First-principles data

isolated Zr adatom at the A-type step (square microfacet) of Al(111) | transition-state theory on PBEsol with r2SCAN+rVV10's prefactor (remark: the same calculation in r2SCAN+rVV10 missed its lab check on barriers; the adatom is metastable, as it's lower once it enters or rearranges the surface; only a scale, as the barrier is under 3 kT) | rate per path of hopping on the terrace (400 °C): 1.5e+11 s⁻¹
isolated Ni adatom at the A-type step (square microfacet) of Rh(111) | transition-state theory on PBEsol (remark: the same calculation in r2SCAN+rVV10 missed its lab check on barriers) | rate per path of hopping on the terrace (25 °C): 7.6e+09 s⁻¹ | rate per path of hopping on the terrace (100 °C): 2.4e+10 s⁻¹ | rate per path of hopping on the terrace (250 °C): 9.2e+10 s⁻¹
isolated Au adatom at the A-type step (square microfacet) of Zn(0001) | transition-state theory on r2SCAN+rVV10 (remark: this method missed its lab check on barriers; only a scale, as the barrier is under 3 kT) | rate per path of hopping on the terrace (250 °C): 1.4e+11 s⁻¹ | rate per path of hopping on the terrace (400 °C): 2.2e+11 s⁻¹
isolated Cu adatom at the A-type step (square microfacet) of Hf(0001) | transition-state theory on r2SCAN+rVV10 with PBEsol's prefactor (remark: this method missed its lab check on barriers; the slab's magnetism may be an artefact; only a scale, as the barrier is under 3 kT) | rate per path of hopping on the terrace (250 °C): 9.9e+10 s⁻¹ | rate per path of hopping on the terrace (400 °C): 1.9e+11 s⁻¹